Formula	Symmetry	Theory	Result
C5H13Cl3N2Mg	P2_1	SevenNet-0+D3(BJ) (machine-learned potential)	softest optical mode frequency at q = 0 (negative if unstable) 36.45 cm⁻¹
Ba2BiSbO2Te3	Cm	r2SCAN	hole effective mass (harmonic mean over directions) 0.295 m₀